At the DD-PBE0 on HSE06 geometries level, B on Al's site next to Mg on Al's site in wurtzite AlN in P63mc (charge 0, spin 1/2, about Cs symmetry, nucleus: Al with 4 N at 1.87 to 1.90 Å, 1.9 Å from the atom with the most spin) shows a quadrupole coupling constant CQ(²⁷Al) of 4.78 MHz and an integrated spin magnetization in the atom's Voronoi volume of 0.003 electrons.